Calculated properties

Formula & Symmetry & Functional & Energy of formation [eV per atom] \\
\hline
Ba2Ti3TaAs4O2 & Cmmm & r2SCAN meta-GGA & -1.69 \\
NaYMnWO$_{6}$ & Pc & HSE06 hybrid DFT & -2.51 \\
Na12Li3CuMg4Mo12O48 & R-3 & r2SCAN meta-GGA & -2.29 \\
CsRb$_{3}$Cd$_{4}$Cl$_{12}$ & Im$\bar{3}$ & r2SCAN+rVV10 & -1.82 \\
BeCN$_{2}$ & P2$_{1}$/c & r2SCAN meta-GGA & -0.59 \\
Sr$_{6}$Ge$_{2}$V$_{3}$O$_{16}$ & I4/mmm & r2SCAN meta-GGA & -2.83 \\
Mn$_{2}$FeNbO$_{6}$ & R3 & r2SCAN+U+rVV10 & -2.29 \\
La4Ti26N39 & P1 & r2SCAN meta-GGA & -1.61 \\
Os2As3Se & C2/m & r2SCAN+rVV10 & -0.27 \\
Na2Si(PO4)2 & P-3 & r2SCAN meta-GGA & -2.52 \\
BaLaAgTe3 & Cmcm & r2SCAN+rVV10 & -1.56 \\
Ca7Mg16BeF48 & Cm & r2SCAN0 & -3.97 \\
RbMo2O4 & P-1 & r2SCAN meta-GGA & -2.06 \\
Sc$_{3}$Cu$_{4}$Au & P4/mmm & r2SCAN meta-GGA & -0.38 \\
NaSi$_{6}$N$_{4}$ & Cc & r2SCAN meta-GGA & -0.81 \\
Mg3GeTe & P4/nmm & r2SCAN+rVV10 & -0.57 \\
BiNbO$_{4}$ (bismuth niobate) & P2/c & r2SCAN meta-GGA & -2.29 \\
LiNi$_{2}$Si$_{2}$ & I4/mmm & DFT (PBEsol) & -0.43 \\
VNi$_{14}$Si & Pmmm & r2SCAN meta-GGA & -0.10 \\
GaSnTaO$_{6}$ & P4$_{2}$nm & HSE06 hybrid DFT & -2.22 \\
LaGdCl$_{6}$ & R3 & r2SCAN meta-GGA & -2.62 \\
Zr2Tc2C3 & C2/m & PBE0 & -0.62 \\
DyMnGa & P$\bar{6}$2m & r2SCAN meta-GGA & -0.52 \\
HfCoAuZn & I$\bar{4}$m2 & r2SCAN meta-GGA & -0.33 \\